Computed values

MgZn3Se4 (space group P-43m), interstitial B, an ordered alloy, with the pure elements as reservoirs by hybrid DFT (HSE06) (remark: a lower state may be missing; not checked against measurements) → formation energy for EF in the middle of the band gap 3.80 eV, lowest-formation-energy charge state at midgap 1 e, defect formation energy ΔHD,q (q = +3, EF = EV) 0.45 eV, defect formation energy ΔHD,q (q = +1, EF = EV) 2.48 eV, defect formation energy ΔHD,q (q = 0, EF = EV) 4.65 eV, defect formation energy ΔHD,q (q = -1, EF = EV) 6.98 eV
Ge4SeS3 (space group P-1), Pd on Ge's site, an ordered alloy, on the 2i site with 2 S + 1 Se neighbours at a mean 2.48 Å, with the pure elements as reservoirs by r2SCAN+rVV10 with HSE06 band edges (remark: not checked against measurements) → formation energy for EF in the middle of the band gap 0.39 eV, lowest-formation-energy charge state at midgap -1 e
cubic scandia (space group Ia-3, No. 206), Co_i, μi = μi(pure element) for every species by hybrid DFT (HSE06) (remark: a lower state may be missing; a hybrid suits this metal reservoir poorly; not checked against measurements) → formation energy for EF in the middle of the band gap 1.60 eV, lowest-formation-energy charge state at midgap 1 e, defect formation energy ΔHD,q (q = +3, EF = EV) -5.17 eV, defect formation energy ΔHD,q (q = +2, EF = EV) -4.00 eV, defect formation energy ΔHD,q (q = +1, EF = EV) -1.26 eV, defect formation energy ΔHD,q (q = -1, EF = EV) 9.69 eV
wurtzite cadmium selenide, Sc_Cd, μi = μi(pure element) for every species by hybrid DFT (HSE06) (remark: a hybrid suits this metal reservoir poorly; not checked against measurements) → formation energy for EF in the middle of the band gap -2.67 eV, lowest-formation-energy charge state at midgap 1 e, defect formation energy ΔHD,q (q = +1, EF = EV) -3.46 eV